DFT results

Formula  Case  Functional  Remark  Transition-state Rh–O bond length for the bond being broken [angstrom]  Modulus of the imaginary harmonic frequency of the transition structure on a rigid slab [cm^-1]  q_Bader(ads) at the TS [e]  E_ZPE(TS) − E_ZPE(IS) [eV]
reaction Rh(CH3C(O)CHC(CH2)O)(acac)2* → Rh(acac)2* + CH3C(O)CHC(CH2)O* on Rh(100)  acac: acetylacetonate  rev-vdW-DF2  close to its periodic image, so may depend on the cell's size; the barrier may be too low, as DFT didn't follow the whole path  2.85  52  -1.67  -0.07